When neutral antisite aluminum on the palladium sublattice in ordered TiPdAuIn0.5Al0.5 (P-4m2) (32-atom cell, from the pure elements) is calculated with DFT-HSE06 (remark: doubtful: it includes the strain energy of another functional's geometry), the defect formation energy is 1.43 eV.
When a neutral selenium monovacancy (site 2 of 2) in VMo3S6Se2 (Cm) (24-atom cell, from the pure elements) is calculated with DFT-r2SCAN (remark: doubtful: it includes the strain energy of another functional's geometry), the defect formation energy is 2.72 eV.
When a neutral Mo-on-V antisite (site 1 of 2) in V2ReMoS8 (Pmm2) (24-atom cell, from the pure elements) is calculated with DFT-HSE06 (remark: doubtful: it includes the strain energy of another functional's geometry), the defect formation energy is -0.06 eV.
We ran TM on a neutral Sc-on-Cu antisite in Sc4Pd2CuIn (R-3m) (32-atom cell, from the pure elements) (remark: doubtful: it includes the strain energy of another functional's geometry) and found that its defect formation energy is 1.50 eV.
We ran revTPSS on a neutral oxygen monovacancy (next to 2 Ti) in SnTi2Sr3O9 (P-3m1) (30-atom cell, from the pure elements) (remark: doubtful: it includes the strain energy of another functional's geometry) and found that its defect formation energy is 5.89 eV.
We ran PET-OMat-S (machine-learned potential) on a neutral platinum monovacancy (4-fold site) in AlPt3Y2Si4 (P-4m2) (30-atom cell, from the pure elements) and found that its defect formation energy is 3.00 eV.
We ran r²SCAN+SOC on a neutral rhodium monovacancy in SnRh2Ti (I4/mmm) (32-atom cell, from the pure elements) and found that its defect formation energy is 1.62 eV.
We ran r²SCAN+D4 on neutral antisite magnesium on the lanthanum sublattice in Ag4LaMg2Ca (R-3m) (32-atom cell, from the pure elements) (remark: doubtful: it includes the strain energy of another functional's geometry) and found that its defect formation energy is 0.68 eV.
We ran DFT-HSE06 on a neutral lithium interstitial defect in ordered Cd0.125Zn0.875S0.75Se0.25 (P3m1) (48-atom cell, from the pure elements) (remark: doubtful: it includes the strain energy of another functional's geometry) and found that its defect formation energy is 1.19 eV.
We ran DFT-r2SCAN on neutral antisite molybdenum on the titanium sublattice in RuMoTi2 (P4/mmm) (32-atom cell, from the pure elements) and found that its defect formation energy is 0.44 eV.
When a neutral zirconium monovacancy (6-fold site) in CrZr10Sb4As (C2) (32-atom cell, from the pure elements) is calculated with DFT-HSE06 (remark: doubtful: it includes the strain energy of another functional's geometry), the defect formation energy is 1.05 eV.
We ran DFT-HSE06 on a neutral hydrogen interstitial defect in W2TaB4 (Immm) (35-atom cell, from the pure elements) (remark: doubtful: it includes the strain energy of another functional's geometry) and found that its defect formation energy is 1.82 eV.
When a neutral phosphorus monovacancy (next to 3 Al and 1 In) in AlIn2PAs2 (P3m1) (48-atom cell, from the pure elements) is calculated with DFT-r2SCAN, the defect formation energy is 3.48 eV.
We ran DFT-r2SCAN on a neutral palladium monovacancy (next to 4 Ni and 8 Pd) in AgNiPd6 (P4/mmm) (32-atom cell, from the pure elements) and found that its defect formation energy is 1.13 eV.
We ran DFT-PBEsol on a neutral nickel monovacancy (next to 1 Al, 3 La, 7 Ni and 1 Rh) in AlNi8RhLa2 (Cmmm) (36-atom cell, from the pure elements) and found that its defect formation energy is 1.06 eV.
When neutral antisite aluminum on the zirconium sublattice in Al3VZr2 (R-3m) (24-atom cell, from the pure elements) is calculated with DFT-PBEsol, the defect formation energy is 0.72 eV.
When neutral antisite aluminum on the sulfur sublattice (site 3 of 3) in Al2S3 (aluminum sulfide) (C2/m) (60-atom cell, Al-rich) is calculated with DFT-PBEsol, the defect formation energy is 2.21 eV.
We ran DFT-r2SCAN on a neutral nitrogen interstitial defect in Ga2In3Ba3 (P6_3/mmc) (32-atom cell, from the pure elements) and found that its defect formation energy is -0.23 eV.
When a neutral tungsten monovacancy in WLuO4Cl (P-1) (28-atom cell, from the pure elements) is calculated with DFT-PBEsol (remark: doubtful), the defect formation energy is 12.89 eV.
When the neutral zinc self-interstitial in GaZnAg6 (P4/mmm) (32-atom cell, from the pure elements) is calculated with SOGGA (remark: doubtful: it includes the strain energy of another functional's geometry), the defect formation energy is 1.28 eV.
We ran rSCAN on a neutral Se vacancy (site 4 of 6) in Cd5ZnSe6 (P1) (24-atom cell, from the pure elements) (remark: doubtful: it includes the strain energy of another functional's geometry) and found that its defect formation energy is 3.14 eV.
We ran N12 on a neutral nitrogen monovacancy in ZnLaAsN (P6_3mc) (32-atom cell, from the pure elements) (remark: doubtful: it includes the strain energy of another functional's geometry) and found that its defect formation energy is -1.38 eV.
We ran DFT-r2SCAN on a neutral Co vacancy in TiNbCo6 (Fm-3m) (32-atom cell, from the pure elements) (remark: doubtful: the cells may be in different spin or electronic states, so their differences needn't come from the stated change) and found that its defect formation energy is 0.15 eV.
When a neutral zirconium monovacancy in Mo2V3ZrN6 (P3m1) (48-atom cell, from the pure elements) is calculated with DFT-r2SCAN, the defect formation energy is 1.89 eV.
We ran AM05 on a neutral cesium monovacancy in Cs2ZrO3 (cesium zirconate) (Cmcm) (36-atom cell, from the pure elements) (remark: doubtful: it includes the strain energy of another functional's geometry) and found that its defect formation energy is 3.16 eV.
When a neutral H interstitial in Ti3NTe (Cmcm) (30-atom cell, from the pure elements) is calculated with r²SCAN+SOC (remark: doubtful: it includes the strain energy of another functional's geometry), the defect formation energy is -0.37 eV.
We ran r²SCAN+SOC on a neutral lanthanum monovacancy (next to 3 As and 3 Sb) in La6Sb3As2Te (C2/m) (36-atom cell, from the pure elements) (remark: doubtful: it includes the strain energy of another functional's geometry) and found that its defect formation energy is 5.01 eV.
When a neutral lithium interstitial defect in orthorhombic lanthanum ytterbium oxide (Pnma) (40-atom cell, from the pure elements) is calculated with DFT-PBEsol (remark: doubtful), the defect formation energy is -1.21 eV.
When neutral antisite indium on the ruthenium sublattice (next to 6 In and 3 La) in InRuLa (P31m) (27-atom cell, from the pure elements) is calculated with DFT-HSE06 (remark: doubtful: it includes the strain energy of another functional's geometry), the defect formation energy is -0.35 eV.
When a neutral oxygen monovacancy (site 3 of 3) in ordered Ba0.5Ca0.5HfO3 (Imm2) (30-atom cell, from the pure elements) is calculated with DFT-r2SCAN, the defect formation energy is 7.02 eV.
We ran DFT-r2SCAN on a neutral yttrium monovacancy (site 1 of 2) in Pd12VY3 (P4/mmm) (32-atom cell, from the pure elements) and found that its defect formation energy is 5.45 eV.
We ran DFT-r2SCAN on a neutral phosphorus monovacancy in Ag4CaP2 (Cmmm) (35-atom cell, from the pure elements) and found that its defect formation energy is 0.62 eV.